Simulation summary

compound	system	method	remark	initial-state contribution to the O 1s binding energy shift from the average over O atoms in the defect-free film [eV]	initial-state ΔBE(O 1s) vs. the same atom without the defect [eV]
amorphous InGaZnO4 (cooled at 270 K/ps)	O atom (bonded to 2 In and 1 Ga; to 3 In and 1 Ga without the defect; 3.72 Å from the defect) at an O vacancy holding two H (charge +2; as one H on metal and a hydroxyl; the missing O was bonded to 1 In, 1 Ga and 2 Zn; nearest metals Ga at 1.8 Å, Zn at 2.1 Å, In at 2.3 Å, Zn at 2.5 Å and Zn at 3.3 Å)	r2SCAN	not checked against measurements; a learned potential made the glass; without the cell's charged background, about 0.2 eV higher per unit of positive charge; with the core hole its sign may differ	0.12	0.12